Simulation summary

## free-standing HfO2 slab (parent phase: polar orthorhombic Pca21, orientation: (100), cation layers: 6), polar axis c, 1×2 cell, bare, doped with 1 Be for Hf and 1 O vacancy per 51 Å² cell, dopants in the second cation layer
r²SCAN+rVV10 results
remark: this method missed its lab check; the doped film is only metastable with the dopants in the middle; includes a rearrangement of a face with the dopants in the middle
Be segregation energy relative to the film centre, negative when favourable: -0.699 eV per Be

## freestanding ZnO thin film with (0001) orientation and 7 cation layers derived from the wurtzite structure (P63mc), 2×2 cell, with 2 × (OH⁻ added on the positive face and H⁺ added on the negative face), doped with 1 Be for Zn per 36 Å² cell, dopants in the outermost cation layer at the polarization's negative face
PBEsol on r²SCAN+rVV10 geometries results
remark: the same calculation in r2SCAN+rVV10 missed its lab check
Be segregation energy relative to the film centre, negative when favourable: -0.293 eV per Be

## unsupported (101) nanosheet comprising 6 cationic layers of t-ZrO2 (P42/nmc), indexed on a 3.6 × 3.6 × 5.2 Å cell, bare, doped with 1 Be for Zr and 1 O vacancy per 45 Å² cell, dopants in the second cation layer
r²SCAN+rVV10 results
remark: this method missed its lab check; the doped film is only metastable; the doped film is only metastable with the dopants in the middle
Be segregation energy relative to the film centre, negative when favourable: -0.927 eV per Be